When NiAs-type manganese selenide (P63/mmc) is calculated with B3LYP, the net magnetic moment is 0.00 μB/atom.